Calculated properties

HfCuSiAs (space group P4/nmm, No. 129) by r2SCAN => one-dimensional rms displacement of Hf atoms at 0 K 0.029 Å, one-dimensional rms displacement of Cu atoms at 0 K 0.046 Å, one-dimensional rms displacement of Si atoms at 0 K 0.047 Å, one-dimensional rms displacement of As atoms at 0 K 0.037 Å